First-principles data

a-InGaZnO4 (low density, 5.53 g/cc), O atom (neighbours Zn at 1.96 Å (which has 4 O), Zn at 2.14 Å (4 O), In at 2.14 Å (6 O), In at 2.21 Å (3 O); 2.95 Å from the defect) at an O vacancy (charge 0; the missing O was bonded to 2 In and 1 Zn; nearest metals In at 1.6 Å, In at 1.9 Å, Zn at 3.4 Å, Zn at 3.4 Å and Zn at 3.5 Å); LAK ΔSCF on r2SCAN geometries (remark: not checked against measurements; a learned potential made the glass); O 1s chemical shift in binding energy, referenced to the average of all O sites in the defect-free film -0.12 eV
amorphous SiO2 on rutile SnO2(101), O atom (bonded to 1 Si at 1.62 Å and 1 Sn at 1.95 Å with an angle of 131°; 0.6 Å into the amorphous SiO2 from the interface) in a stack; PBEsol ΔSCF on HSE06 geometries (remark: atoms' shifts narrowly missed their lab check; one small model of the interface; includes this model's interface dipole); core-level O 1s binding-energy shift (relative to the mean line inside the rutile SnO2) -0.21 eV; initial-state part of the O 1s shift (relative to the mean line inside the rutile SnO2) -1.03 eV; final-state (screening) part of the O 1s shift (relative to the mean line inside the rutile SnO2) 0.82 eV
amorphous Al2O3 film on amorphous InGaZn4O7, O atom (bonded to 1 Al at 1.88 Å, 1 Ga at 1.90 Å and 2 Zn at 2.01 to 2.06 Å; 0.2 Å into the amorphous Al2O3 from the interface) in a stack; PBEsol ΔSCF on HSE06 geometries (remark: atoms' shifts narrowly missed their lab check; one small model of the interface; includes this model's interface dipole); O 1s chemical shift from the average binding energy in the bulk-like region of the amorphous InGaZn4O7 0.89 eV; initial-state component of the oxygen 1s chemical shift from the mean peak position inside the amorphous InGaZn4O7 0.30 eV; electronic relaxation contribution to the O 1s BE shift from the average over interior oxygen atoms of the amorphous InGaZn4O7 0.59 eV
(101) surface of α-cristobalite SiO2 with a single-silanol density of 4.9 nm⁻², O atom (in C2H6AlO3; bonded to 2 O) of the adsorbed product of the step O-AlMe2* + O3 → O-AlMe(CH2-OOOH)* (earlier: AlMe3 monomer binds at O-H and loses Me as CH4), coverage = 0.61/nm2; r2SCAN ΔSCF on r2SCAN+rVV10 geometries (remark: not checked against measurements; the product may have lower forms; less sure, as electrons probably drifted into a level that the hole pulls down); core-level O 1s binding-energy shift (relative to O bonded to 2 O in gaseous O3) -6.88 eV; final-state (screening) part of the O 1s shift (relative to O bonded to 2 O in gaseous O3) -1.97 eV
amorphous In-Ga-Zn oxide (In:Ga:Zn = 3:1:2), O atom (neighbours Ga at 1.85 Å (which has 4 O), In at 2.03 Å (5 O), In at 2.08 Å (5 O); 3.81 Å from the defect) at interstitial H (charge -1; as H on metal; nearest metals Zn at 1.7 Å, In at 1.9 Å, Ga at 2.4 Å, Zn at 3.2 Å and In at 3.3 Å); LAK ΔSCF on r2SCAN geometries (remark: not checked against measurements; a learned potential made the glass; usually not the lowest form at this charge; without the cell's charged background, about 0.2 eV higher per unit of positive charge); O 1s chemical shift in binding energy, referenced to the average of all O sites in the defect-free film 0.14 eV
Al2O3 (amorphous) on In2O3(001) (bixbyite), O atom (bonded to 4 In at 2.15 to 2.22 Å; 4.2 Å from the defect's centre; 2.7 Å into the bixbyite In2O3 from the interface) at an O vacancy with added 2 F (charge 0; 0.8 Å into the amorphous Al2O3 from the interface) in a stack; HSE06 ΔSCF (remark: atoms' shifts narrowly missed their lab check; one small model of the interface; includes a wider rearrangement of the stack); core-level O 1s binding-energy shift (relative to the mean line inside the bixbyite In2O3 without the defect) 0.27 eV
TiN(111)/Hf0.5Zr0.5O2 (orthorhombic)/TiN(111) + 5.6 O/nm², added O atom (bonded to 6 Ti at 2.12 to 2.25 Å; 1.1 Å into the electrode from the electrode's outer plane that the polarization points towards) at O on N's site (1.1 Å into the electrode from the electrode's outer plane that the polarization points towards) in a stack; LAK ΔSCF on r2SCAN geometries (remark: atoms' shifts narrowly missed their lab check; one small model of the interface; the oxide has a head-to-head domain wall; the shift's zero is unsure by a few tenths of an eV; includes this model's interface dipole); core-level O 1s binding-energy shift (relative to the mean line 3 to 5.5 Å from the metal in the orthorhombic Hf0.5Zr0.5O2 without the defect) 0.25 eV
silicon (111) surface with one CH3 bonded to every outermost atom, O atom (in CO2; bonded to C, and to Si of the surface) of reacted CO2 (turned into C2H3O2 (with CH3 from the slab, on Si)), coverage = 0.87/nm2; PBEsol ΔSCF on r2SCAN+rVV10 geometries (remark: not checked against measurements; other products may be lower); ΔEB(O 1s) relative to C-bonded O in CO2 gas -4.80 eV
simulation model 2 of a non-crystalline SiO2 layer over non-crystalline InGaZnO4, O atom (bonded to 1 Si at 1.60 Å and 1 Zn at 1.91 Å with an angle of 124°; 3.2 Å from the defect's centre; 0.1 Å into the amorphous SiO2 from the interface) at an O vacancy with added 2 F (charge 0; 1.5 Å into the amorphous InGaZnO4 from the interface) in a stack; r2SCAN ΔSCF on HSE06 geometries (remark: atoms' shifts narrowly missed their lab check; one small model of the interface; includes a wider rearrangement of the stack; includes this model's interface dipole); core-level shift (CLS) of O 1s from its mean binding energy inside the pristine (defect-free) amorphous InGaZnO4 -0.11 eV
a-InGaZnO (In:Ga:Zn = 3:1:1), O atom (neighbours Ga at 1.91 Å (which has 5 O), Zn at 1.98 Å (4 O), Zn at 2.06 Å (5 O), In at 2.08 Å (6 O); 3.38 Å from the defect) at an O vacancy (charge 0; the missing O was bonded to 2 In and 1 Zn; nearest metals In at 1.7 Å, Zn at 1.8 Å, In at 1.9 Å, In at 3.3 Å and Zn at 3.3 Å); r2SCAN ΔSCF (remark: not checked against measurements; a learned potential made the glass; it may ionize in a larger cell; includes a lasting rearrangement of the glass); O 1s chemical shift in binding energy, referenced to the average of all O sites in the defect-free film 0.48 eV
a-InGaZnO (In:Ga:Zn = 2:2:1), O atom (of a hydroxyl; neighbours Zn at 1.99 Å (which has 4 O), In at 2.15 Å (6 O); H at 0.986 Å; 0.99 Å from the defect) at interstitial H (charge +1; as a hydroxyl; nearest metals Zn at 2.3 Å, Zn at 2.5 Å, In at 2.7 Å, Ga at 2.9 Å and Ga at 3.0 Å); r2SCAN ΔSCF (remark: a learned potential made the glass; includes a lasting rearrangement of the glass; without the cell's charged background, about 0.2 eV higher per unit of positive charge); O 1s chemical shift in binding energy, referenced to the average of all O sites in the defect-free film 0.70 eV
HfO2/nitrided SiO2 on Si(001), O atom (bonded to 1 Si at 1.61 Å and 2 Hf at 2.17 to 2.21 Å; 0.5 Å into the amorphous HfO2 from the SiO2/HfO2 interface nearest the channel's lower face) in a stack; r2SCAN ΔSCF on HSE06 geometries (remark: atoms' shifts narrowly missed their lab check; one small model of the interface; includes this model's interface dipole); O 1s XPS chemical shift referenced to the mean line in the interior of the amorphous SiO2 above the channel -0.19 eV
bare NiAl(110), O atom (bonded to C and Si, and to Al of the surface; O-C 1.44 Å, O-Si 1.95 Å, O-surface Al 1.85 Å; one of 2 alike) of intact adsorbed Si(OEt)4, coverage 1.08 per nm²; r2SCAN ΔSCF on r2SCAN+rVV10 geometries (remark: not checked against measurements; partly dissociated, with a bond stretched by over 18%); core-level O 1s binding-energy shift (relative to O bonded to C and Si in gaseous Si(OEt)4, after adding the adsorbate-free surface's work function) -1.03 eV; initial-state part of the O 1s shift (relative to O bonded to C and Si in gaseous Si(OEt)4, after adding the adsorbate-free surface's work function) 1.61 eV; final-state (screening) part of the O 1s shift (relative to O bonded to C and Si in gaseous Si(OEt)4, after adding the adsorbate-free surface's work function) -2.64 eV
corundum (Al2O3), aluminum-site platinum (PtAl), charge +1, atom: O with 3 Al at 1.89 to 2.06 Å and 1 Pt at 2.00 Å, 2.0 Å from the defect; r2SCAN ΔSCF (remark: such values missed their lab check); O 1s BE shift vs. pristine crystal 0.94 eV; initial-state term of ΔEB(O 1s) (defective minus perfect crystal) 1.62 eV; screening contribution to the O 1s binding-energy shift with respect to the pristine crystal -0.68 eV
a-InGaZnO (In:Ga:Zn = 4:1:1), O atom (neighbours Ga at 1.82 Å (which has 4 O), In at 2.11 Å (6 O), In at 2.34 Å (6 O)), defect-free, melt-quenched sample 3; HSE06 ΔSCF on r2SCAN geometries (remark: not checked against measurements; a learned potential made the glass); O 1s chemical shift in binding energy, referenced to the average of all O sites in the defect-free film -0.20 eV
SiO2 on the polar planes of GaN, O atom (bonded to 2 Si at 1.60 to 1.61 Å with an angle of 162°; 6.0 Å into the amorphous SiO2 from the interface at the N face (000-1) of GaN) in a stack; HSE06 ΔSCF (remark: atoms' shifts narrowly missed their lab check; one small model of the interface); O 1s chemical shift from the average binding energy in the bulk-like region of the amorphous SiO2 -0.04 eV
Ru(0001), with a full layer of H in fcc hollows, O atom (bonded to O, and to 2 Ru of the surface) of intact adsorbed O2, coverage 0.99 per nm²; RPBE ΔSCF on r2SCAN+rVV10 geometries (remark: not checked against measurements; at best metastable, as a reacted form is lower; a bond of the surface opens); O 1s BE shift from O with 2 bonded H neighbors in H2O vapor (WF of the adsorbate-free surface added) -3.66 eV
amorphous In-Ga-O with In:Ga = 3:1, O atom (of a hydroxyl; neighbours In at 2.19 Å (which has 6 O), In at 2.29 Å (6 O), In at 2.33 Å (6 O); H at 0.992 Å; 0.99 Å from the defect) at interstitial H (charge +1; as a hydroxyl; nearest metals In at 2.7 Å, In at 2.8 Å, In at 2.8 Å, In at 3.0 Å and In at 3.0 Å); r2SCAN ΔSCF (remark: a learned potential made the glass; includes a lasting rearrangement of the glass; without the cell's charged background, about 0.2 eV higher per unit of positive charge); O 1s chemical shift in binding energy, referenced to the average of all O sites in the defect-free film 1.02 eV
GeO2/Ge(111) stack, O atom (bonded to 2 Ge at 1.74 to 1.75 Å with an angle of 129°; 4.6 Å into the amorphous GeO2 from the interface) in a stack; PBEsol ΔSCF on HSE06 geometries (remark: atoms' shifts narrowly missed their lab check; one small model of the interface); O 1s chemical shift from the average binding energy in the bulk-like region of the amorphous GeO2 -0.03 eV; initial-state component of the oxygen 1s chemical shift from the mean peak position inside the amorphous GeO2 0.05 eV; electronic relaxation contribution to the O 1s BE shift from the average over interior oxygen atoms of the amorphous GeO2 -0.08 eV
bare Ir(111), O atom (bonded to N, and to Ir of the surface) of intact adsorbed N2O, coverage 0.98 per nm²; PBEsol ΔSCF on r2SCAN+rVV10 geometries (remark: not checked against measurements; at best metastable, as a reacted form is lower); O 1s binding energy plus the adsorbate-free surface's work function minus the 1s binding energy of O bonded to N in gaseous N2O -5.55 eV
SiO2/4H-SiC (polar faces, model 2), O atom (bonded to 1 C at 1.46 Å and 1 Si at 1.63 Å with an angle of 128°; 0.7 Å into the amorphous SiO2 from the interface at the C face (000-1) of 4H-SiC) in a stack; HSE06 ΔSCF (remark: atoms' shifts narrowly missed their lab check; one small model of the interface); O 1s chemical shift from the average binding energy in the bulk-like region of the amorphous SiO2 -0.36 eV
amorphous HfO2 sandwiched between two Ru(0001) electrodes, O atom (bonded to 3 Hf at 2.15 to 2.20 Å and 1 Ru at 2.17 Å; 2.2 Å into the amorphous HfO2 from the electrode's outer plane) in a stack; PBEsol ΔSCF on r2SCAN geometries (remark: atoms' shifts narrowly missed their lab check; one small model of the interface; the stack has a lower, rebuilt form; the shift's zero is unsure by a few tenths of an eV); O 1s CLS vs. mean BE in a-HfO2 at 3–5.5 Å from the metal 0.03 eV; initial-state O 1s CLS relative to the average line 3 to 5.5 Å into the amorphous HfO2 from the metal 0.56 eV; final-state part of the O 1s CLS (vs. a-HfO2 mean, 3–5.5 Å from the metal) -0.53 eV
rutile SnO2 (space group P42/mnm), interstitial O, charge 0, atom: O with 3 Sn at 2.05 to 2.10 Å and 1 O at 2.56 Å, 2.6 Å from the defect; PBEsol ΔSCF on r2SCAN geometries (remark: such values missed their lab check); O 1s BE shift vs. pristine crystal -0.17 eV
bare C54-TiSi2(001), O atom (bonded to N, and to Ti of the surface) of intact adsorbed N2O, coverage 0.64 per nm²; PBEsol ΔSCF on r2SCAN+rVV10 geometries (remark: not checked against measurements; the thin slab distorts; the surface is metastable, as it has a lower form; at best metastable, as a reacted form is lower); O 1s binding energy plus the adsorbate-free surface's work function minus the 1s binding energy of O bonded to N in gaseous N2O -6.73 eV
monoclinic ZrO2 (space group P21/c), Sb on Zr's site, charge +1, atom: O with 1 Sb at 2.03 Å and 3 Zr at 2.26 to 2.45 Å, 2.0 Å from the defect; HSE06 ΔSCF on r2SCAN geometries (remark: such values missed their lab check); O 1s binding energy shift with respect to the corresponding site in the pristine bulk 0.64 eV; O 1s core-level binding energy shift relative to the average over O sites in the perfect crystal 0.89 eV
amorphous In-Ga-Zn oxide (In:Ga:Zn = 2:1:2), O atom (neighbours Ga at 1.94 Å (which has 3 O), In at 2.21 Å (6 O), In at 2.29 Å (6 O), In at 2.30 Å (6 O); 2.97 Å from the defect) at an O vacancy holding one H (charge +1; as H on metal; the missing O was bonded to 1 In and 2 Ga; nearest metals Ga at 2.1 Å, Ga at 2.4 Å, In at 2.7 Å, Zn at 3.2 Å and Zn at 3.2 Å); HSE06 ΔSCF on r2SCAN geometries (remark: not checked against measurements; a learned potential made the glass; without the cell's charged background, about 0.2 eV higher per unit of positive charge); O 1s chemical shift in binding energy, referenced to the average of all O sites in the defect-free film 0.32 eV
clean Cu(111) surface, O atom (bonded to C, and to Cu of the surface) of intact adsorbed EtCOOH, coverage = 1.14/nm2; RPBE ΔSCF on r2SCAN+rVV10 geometries (remark: not checked against measurements); core-level O 1s binding-energy shift (relative to O bonded to C in gaseous EtCOOH, after adding the adsorbate-free surface's work function) -1.24 eV
beta-Ga2O3 (space group C2/m, No. 12), vacancy–germanium complex (VGa–GeGa), charge -2, on the Ga site with 4 O at 1.84 to 1.87 Å, atom: O with 2 Ga at 1.84 to 1.93 Å and 1 Ge at 1.94 Å, 1.8 Å from the defect; r2SCAN ΔSCF (remark: such values missed their lab check); O 1s binding energy shift with respect to the corresponding site in the pristine bulk -1.01 eV; O 1s core-level binding energy shift relative to the average over O sites in the perfect crystal -0.89 eV; initial-state component of the oxygen 1s XPS chemical shift, referenced to the same crystallographic site in the defect-free host -0.92 eV; core-hole screening component of the oxygen 1s XPS chemical shift vs. the same crystallographic site in the defect-free crystal -0.09 eV
4H-SiC, oxygen–oxygen complex (OC–OC), 4H polytype, charge 0, on the C site with 4 Si at 1.88 to 1.90 Å, atom: O with 3 Si at 1.78 to 1.88 Å, part of the defect; r2SCAN ΔSCF (remark: such values missed their lab check); ΔEB(O 1s) relative to O_C (q = +2) -1.27 eV; initial-state component of the O 1s XPS chemical shift, referenced to oxygen substituting for carbon in the +2 charge state -1.88 eV; O 1s XPS shift due to final-state effects (referenced to oxygen substituting for carbon in the +2 charge state) 0.61 eV
amorphous Ga-Zn-O with Ga:Zn = 1:2, O atom (neighbours Ga at 1.87 Å (which has 4 O), Zn at 1.97 Å (4 O), Zn at 2.02 Å (4 O), Zn at 2.05 Å (4 O); 3.07 Å from the defect) at an O vacancy holding one H (charge +1; as H on metal; the missing O was bonded to 4 Zn; nearest metals Zn at 1.8 Å, Zn at 2.0 Å, Zn at 2.5 Å, Zn at 3.0 Å and Ga at 3.0 Å); HSE06 ΔSCF on r2SCAN geometries (remark: not checked against measurements; a learned potential made the glass; without the cell's charged background, about 0.2 eV higher per unit of positive charge); O 1s chemical shift in binding energy, referenced to the average of all O sites in the defect-free film 0.50 eV
amorphous HfO2 on monolayer WSe2, O atom (bonded to 2 Hf at 1.94 to 1.98 Å with an angle of 109°; 3.0 Å from the defect's centre; 1.2 Å into the amorphous HfO2 from the interface) at an O dangling bond (backed by one Hf) with F in place of the O (charge 0; 1.3 Å into the amorphous HfO2 from the interface) in a stack; r2SCAN ΔSCF on HSE06+D3(BJ) geometries (remark: atoms' shifts narrowly missed their lab check; one small model of the interface); EB(O 1s, with defect) − EB(O 1s, same atom without defect) -0.18 eV
Al2O3 on In-terminated InAs(001), O atom (bonded to 3 Al at 1.78 to 1.82 Å; 1.4 Å into the amorphous Al2O3 from the interface) in a stack; r2SCAN ΔSCF on HSE06 geometries (remark: atoms' shifts narrowly missed their lab check; one small model of the interface); O 1s chemical shift from the average binding energy in the bulk-like region of the amorphous Al2O3 0.13 eV